Calculated properties

Compound, System, Method, Remark, Result
a-InGaZnO (In:Ga:Zn = 1:3:6), "Zn atom (neighbours O at 1.89, 1.95 and 2.02 Å; H at 1.71 Å; nearest metal Zn at 2.86 Å; 1.71 Å from the defect) at interstitial H (charge -1; as H on metal; nearest metals Zn at 1.7 Å, Zn at 1.8 Å, Zn at 1.9 Å, Zn at 2.4 Å and Ga at 3.1 Å)", r2SCAN ΔSCF, "not checked against measurements; a learned potential made the glass; usually not the lowest form at this charge; includes a lasting rearrangement of the glass; without the cell's charged background, about 0.2 eV higher per unit of positive charge", ΔBE(Zn 2p) relative to the Zn mean in the defect-free film 0.22 eV
amorphous Ga-Zn mixed oxide with a molar Ga-to-Zn ratio of 1:2, "Zn atom (neighbours O at 1.92, 1.96 and 2.31 Å; H at 1.62 Å; nearest metal Zn at 2.92 Å; 1.62 Å from the defect) at an O vacancy holding one H (charge -1; as H on metal; the missing O was bonded to 4 Zn; nearest metals Zn at 1.8 Å, Zn at 1.8 Å, Zn at 2.0 Å, Zn at 2.2 Å and Ga at 3.1 Å)", HSE06 ΔSCF on r2SCAN geometries, "not checked against measurements; a learned potential made the glass; it may ionize in a larger cell; metals trap two of the electrons, and in HSE06 such forms are almost never as stable as charge +1; without the cell's charged background, about 0.2 eV higher per unit of positive charge", ΔBE(Zn 2p) relative to the Zn mean in the defect-free film 0.15 eV
amorphous Ga-Zn mixed oxide with a molar Ga-to-Zn ratio of 1:5, "Zn atom (with a share of the trapped electrons; neighbours O at 1.92 and 1.95 Å; nearest metal Zn at 2.48 Å; 1.55 Å from the defect) at an O vacancy (charge 0; the missing O was bonded to 4 Zn; nearest metals Zn at 1.5 Å, Zn at 1.5 Å, Zn at 1.9 Å, Zn at 2.4 Å and Zn at 3.4 Å)", r2SCAN ΔSCF, not checked against measurements; a learned potential made the glass, ΔBE(Zn 2p) relative to the Zn mean in the defect-free film 0.62 eV
amorphous In-Ga-Zn oxide (In:Ga:Zn = 2:1:3), "Zn atom (neighbours O at 2.01, 2.01, 2.04, 2.11 and 2.16 Å; nearest metal Zn at 2.92 Å; 2.62 Å from the defect) at interstitial H (charge +1; as a hydroxyl; nearest metals Zn at 2.3 Å, Zn at 2.5 Å, Zn at 2.5 Å, Zn at 2.6 Å and Ga at 2.8 Å)", HSE06 ΔSCF on r2SCAN geometries, "not checked against measurements; a learned potential made the glass; without the cell's charged background, about 0.2 eV higher per unit of positive charge", ΔBE(Zn 2p) relative to the Zn mean in the defect-free film -0.04 eV
amorphous In-Zn oxide (In:Zn = 1:2), "Zn atom (neighbours O at 1.98, 2.01 and 2.13 Å; H at 1.66 Å; nearest metal In at 2.72 Å; 1.66 Å from the defect) at an O vacancy with one H 2.5 Å away (charge -1; as H on metal; the missing O was bonded to 1 In and 3 Zn; the metals nearest to the vacant site are In at 1.6 Å, Zn at 1.8 Å, Zn at 1.8 Å, Zn at 2.1 Å and In at 3.4 Å)", LAK ΔSCF on r2SCAN geometries, "not checked against measurements; a learned potential made the glass; it may ionize in a larger cell; metals trap two of the electrons, and in HSE06 such forms are almost never as stable as charge +1; without the cell's charged background, about 0.2 eV higher per unit of positive charge", ΔBE(Zn 2p) relative to the Zn mean in the defect-free film -0.08 eV
a-InGaZnO (In:Ga:Zn = 1:1:4), "Zn atom (with a share of the trapped electrons; neighbours O at 1.93, 2.07 and 2.08 Å; nearest metal Zn at 2.59 Å; 1.62 Å from the defect) at an O vacancy (charge 0; the missing O was bonded to 4 Zn; nearest metals Zn at 1.6 Å, Zn at 1.7 Å, Zn at 1.8 Å, Zn at 1.8 Å and Ga at 3.5 Å)", LAK ΔSCF on r2SCAN geometries, not checked against measurements; a learned potential made the glass, ΔBE(Zn 2p) relative to the Zn mean in the defect-free film 0.55 eV
a-InGaZnO (In:Ga:Zn = 5:1:6), "Zn atom (with a share of the trapped electrons; neighbours O at 1.93, 1.95 and 2.40 Å; nearest metal Ga at 2.42 Å; 1.56 Å from the defect) at an O vacancy with one H 2.0 Å away (charge -1; as H on metal; the missing O was bonded to 1 In, 1 Ga and 1 Zn; the metals nearest to the vacant site are Zn at 1.6 Å, Ga at 1.7 Å, In at 2.3 Å, Zn at 3.4 Å and In at 3.4 Å)", HSE06 ΔSCF on r2SCAN geometries, "not checked against measurements; a learned potential made the glass; it may ionize in a larger cell; metals trap two of the electrons, and in HSE06 such forms are almost never as stable as charge +1; without the cell's charged background, about 0.2 eV higher per unit of positive charge", ΔBE(Zn 2p) relative to the Zn mean in the defect-free film -0.30 eV
a-InGaZnO (In:Ga:Zn = 1:4:1), "Zn atom (neighbours O at 1.91, 1.96 and 2.04 Å; H at 1.72 Å; nearest metal Zn at 2.76 Å; 1.72 Å from the defect) at an O vacancy holding two H (charge 0; as two H on metals; the missing O was bonded to 1 In, 1 Ga and 2 Zn; nearest metals Zn at 1.9 Å, Zn at 2.0 Å, In at 2.2 Å, Ga at 2.3 Å and Ga at 3.6 Å)", HSE06 ΔSCF on r2SCAN geometries, not checked against measurements; a learned potential made the glass; includes a lasting rearrangement of the glass, ΔBE(Zn 2p) relative to the Zn mean in the defect-free film 0.54 eV
a-InGaZnO (In:Ga:Zn = 2:1:1), "Zn atom (neighbours O at 1.94, 2.06 and 2.13 Å; H at 1.61 Å; nearest metal Zn at 2.83 Å; 1.61 Å from the defect) at an O vacancy with one H 2.1 Å away (charge -1; as H on metal; the missing O was bonded to 2 Ga and 1 Zn; the metals nearest to the vacant site are Ga at 1.6 Å, Zn at 1.9 Å, Ga at 1.9 Å, Ga at 2.7 Å and Zn at 3.4 Å)", r2SCAN ΔSCF, "not checked against measurements; a learned potential made the glass; it may ionize in a larger cell; metals trap two of the electrons, and in HSE06 such forms are almost never as stable as charge +1; without the cell's charged background, about 0.2 eV higher per unit of positive charge", ΔBE(Zn 2p) relative to the Zn mean in the defect-free film 0.42 eV
a-InGaZnO (In:Ga:Zn = 2:3:1), "Zn atom (with a share of the trapped electrons; neighbours O at 1.89, 1.95 and 2.11 Å; nearest metal Ga at 2.45 Å; 1.95 Å from the defect) at an O vacancy (charge 0; the missing O was bonded to 1 In, 1 Ga and 2 Zn; nearest metals Ga at 1.3 Å, Zn at 1.8 Å, Zn at 1.9 Å, In at 2.4 Å and In at 3.3 Å)", r2SCAN ΔSCF, not checked against measurements; a learned potential made the glass, ΔBE(Zn 2p) relative to the Zn mean in the defect-free film 0.04 eV
a-Al2O3-coated a-InGaZnO4, Zn atom (bonded to 3 O at 1.91 to 2.11 Å and 1 S at 2.27 Å; bonded to the added S; 1.7 Å into the amorphous InGaZnO4 from the interface) at an O vacancy with added S (charge 0; 2.6 Å into the amorphous InGaZnO4 from the interface) in a stack, r2SCAN ΔSCF on HSE06 geometries, atoms' shifts narrowly missed their lab check; one small model of the interface, Zn 2p core-level shift with respect to the mean binding energy in the interior of a-InGaZnO4 without the defect 0.36 eV
amorphous HfO2 on amorphous InGaZn4O7, Zn atom (bonded to 3 O at 1.95 to 2.00 Å; 2.2 Å from the defect's centre; 1.5 Å into the amorphous InGaZn4O7 from the interface) at an O vacancy with added 2 H (charge +4; 0.5 Å into the amorphous InGaZn4O7 from the interface) in a stack, r2SCAN ΔSCF on HSE06 geometries, atoms' shifts narrowly missed their lab check; one small model of the interface; includes a wider rearrangement of the stack; an unsure alignment; atoms move off their sites; the passivant doesn't stay bonded at the defect; the defect has rebonded away from its first site, Zn 2p core-level shift relative to the same atom in the defect-free structure 0.78 eV
amorphous In-Ga-Zn oxide (In:Ga:Zn = 3:1:1), "Zn atom (neighbours O at 1.96, 2.00, 2.18 and 2.29 Å; H at 1.57 Å; nearest metal Ga at 2.94 Å; 1.57 Å from the defect) at interstitial H (charge -1; as H on metal; nearest metals Zn at 1.6 Å, In at 2.0 Å, In at 2.7 Å, Ga at 3.1 Å and In at 3.4 Å)", LAK ΔSCF on r2SCAN geometries, "not checked against measurements; a learned potential made the glass; usually not the lowest form at this charge; without the cell's charged background, about 0.2 eV higher per unit of positive charge", ΔBE(Zn 2p) relative to the Zn mean in the defect-free film 0.03 eV
amorphous In-Zn mixed oxide with a molar In-to-Zn ratio of 1:3, "Zn atom (neighbours O at 1.95, 1.95, 2.01 and 2.04 Å; nearest metal Zn at 2.78 Å; 2.17 Å from the defect) at interstitial H (charge +1; as a hydroxyl; nearest metals Zn at 2.2 Å, Zn at 2.3 Å, Zn at 2.5 Å, Zn at 2.7 Å and Zn at 2.7 Å)", LAK ΔSCF on r2SCAN geometries, "not checked against measurements; a learned potential made the glass; without the cell's charged background, about 0.2 eV higher per unit of positive charge", ΔBE(Zn 2p) relative to the Zn mean in the defect-free film -0.10 eV
a-InGaZnO (In:Ga:Zn = 4:1:1), "Zn atom (neighbours O at 1.91, 2.02, 2.16 and 2.16 Å; H at 1.73 Å; nearest metal In at 2.98 Å; 1.73 Å from the defect) at an O vacancy with one H 3.6 Å away (charge -1; as H on metal; the missing O was bonded to 2 In, 1 Ga and 1 Zn; the metals nearest to the vacant site are Zn at 1.8 Å, In at 1.8 Å, Zn at 2.5 Å, In at 2.7 Å and In at 3.5 Å)", r2SCAN ΔSCF, "not checked against measurements; a learned potential made the glass; it may ionize in a larger cell; metals trap two of the electrons, and in HSE06 such forms are almost never as stable as charge +1; without the cell's charged background, about 0.2 eV higher per unit of positive charge", ΔBE(Zn 2p) relative to the Zn mean in the defect-free film 0.01 eV
a-InGaZnO (In:Ga:Zn = 1:2:1), "Zn atom (neighbours O at 1.92, 1.93 and 1.95 Å; H at 1.71 Å; nearest metal Ga at 3.12 Å; 1.71 Å from the defect) at an O vacancy holding one H (charge +1; as H on metal; the missing O was bonded to 2 In, 1 Ga and 1 Zn; nearest metals Zn at 2.0 Å, In at 2.2 Å, In at 2.3 Å, Ga at 2.5 Å and In at 3.3 Å)", HSE06 ΔSCF on r2SCAN geometries, "not checked against measurements; a learned potential made the glass; without the cell's charged background, about 0.2 eV higher per unit of positive charge", ΔBE(Zn 2p) relative to the Zn mean in the defect-free film 0.08 eV